First-principles data

Within HISS, an YSiO(11-20) slab [R-3m] (7.5 Å thin film) is found to have an electron affinity of 3.56 eV.
Within PBEsol, Sr3BaS2H4 [Cm] is found to have a bulk modulus of 42 GPa.
A neutral S vacancy (site 6 of 8) in Hf2ZrTiS8 [P3m1] (36-atom cell) was studied in r2SCAN+D3(BJ)-ATM, where its net spin moment of the cell equals 1.982 μB and its largest spin moment on one atom equals 0.529 μB.
Within r²SCAN, CaCoO [P42/mmc] is found to have a density of states within about 0.4 eV of the Fermi level of 0.433 states/eV per atom, a spin polarisation near the Fermi level of -90.84 % and a largest spin moment on one atom of 1.345 μB.
Within rSCAN, a pyrite-type SiN2(001) slab (11.1 Å thin film) is found to have an electron affinity of 2.32 eV.
a TaTlSe3(001) slab [Pnma] (22.1 Å thin film) was studied in r²SCAN, where its surface energy equals 0.13 J/m².
Within OFR2, IrRuMnNb [F-43m] is found to have a density of states within about 0.2 eV of the Fermi level of 0.294 states/eV per atom, a mean Fermi velocity of 4.165 10⁵ m/s, a spin polarisation near the Fermi level of 17.24 % and a largest spin moment on one atom of 3.783 μB.
Within mBEEF, W3V8Hf [P3m1] is found to have a density of states within about 0.4 eV of the Fermi level of 0.714 states/eV per atom.
Within r²SCAN, a chromium-for-iron substitution (Cr_Fe) in β-FeLiPO4 (1 out of 4) is found to have a lattice constant a of 5.622 Å, a lattice constant b of 8.225 Å, a lattice constant c of 6.098 Å, a mean distance from the doped site to its 6 nearest neighbours of 2.168 Å and a change in volume per atom of 0.007 %.
a GaPd8Ge2(001) slab [Immm] (17.4 Å thin film) was studied in HSE06, where its work function equals 4.86 eV.
Na substituting for Ca in Ca2SnO4 [Pbam] (1 in 8) was studied in r2SCAN+D3(BJ), where its net spin moment of the cell equals 1 μB and its largest spin moment on one atom equals 0.161 μB.
CsCl-type ThSb was studied in PBEsol, where its density of states within about 0.2 eV of the Fermi level equals 0.976 states/eV per atom and its mean Fermi velocity equals 4.105 10⁵ m/s.
Within r2SCAN+SOC, a neutral hafnium vacancy (V_Hf) in TaZr3Hf3N8 [R-3m] (30-atom supercell, referenced to the pure elements) (remark: doubtful: it includes the strain energy of another functional's geometry) is found to have a formation energy of 3.81 eV.
Within r2SCAN+D4+SOC, an In3P2As(100) slab [Pmn21] (10.5 Å thin film) is found to have an electron affinity of 4.00 eV.
Within PBEsol, a Ga6Mg2Ba(100) slab [Immm] (6.5 Å thin film) is found to have a work function of 3.75 eV.
Within HSE06, a Ga6Y(101) slab [P4/nbm] (9.2 Å thin film) is found to have a calculated band gap of 0.00 eV.